cubic lithium gallium nitride (Li3GaN2) in Ia-3, -3% biaxial strain in the (110) plane, other dimensions held by hybrid DFT (HSE06) => mean electron effective mass 0.37 m_e
CsCu2P in I41/amd by SOGGA11 => mean electron effective mass 0.40 m_e
KN3 in R-3m by hybrid DFT (HSE06) => mean electron effective mass 1.00 m_e
triclinic C7H5NO5 in P-1, +1.6% biaxial strain in the (100) plane by r²SCAN+D3(BJ) (remark: doubtful) => mean electron effective mass 3.69 m_e
monoclinic LiCdInSe3 in Cm by hybrid DFT (HSE06) => mean electron effective mass 0.18 m_e
trigonal Hf2ZrS4Se2 in P-3m1 by MGGAC => mean electron effective mass 0.54 m_e
RbAsF4 in C2 by DFT (r2SCAN) => mean electron effective mass 1.56 m_e
CdS in R3m by DFT-PBEsol => mean electron effective mass 0.12 m_e; vs observed: CdS (P63mc): electron mass 0.21 m_e (average weighted mass)
tetragonal germanium ditelluride (GeTe2) in P41212 by DFT (r2SCAN) => mean electron effective mass 0.52 m_e
monoclinic C16H10ZnN4S4 in C2, -1% biaxial strain in the (010) plane by DFT (LDA) => mean electron effective mass 2.80 m_e
tetragonal SZO, at 3 GPa by DFT-PBEsol => mean electron effective mass 0.69 m_e
monoclinic Rb2NiPbO4 in P2/m by DFT (r2SCAN) => mean electron effective mass 0.42 m_e